Formula; Symmetry; Case; Method; Remark; Result
orthorhombic Co₄MgCaO₈; Amm2, no. 38; -; PW91; doubtful; hole effective mass (harmonic mean over directions) 4.173 mₑ
α-InCuSe₂; -; (110)-oriented surface, film 10.2 angstroms in thickness; DFT (PBE); doubtful: it includes the strain energy of another functional's geometry; γ_surf 0.39 J/m^2
trigonal Al₂AsSb; P3m1, no. 156; (11-20)-oriented surface, film 6.3 angstroms in thickness; DFT (PBEsol); -; conduction band minimum below the vacuum level 4.59 eV
WTeS; Cm; -; rev-vdW-DF2; -; "hole effective mass (harmonic mean over directions) 1.113 mₑ; mixing energy relative to WS₂ and WTe₂ in the R3m structure 23.54 meV atom⁻¹"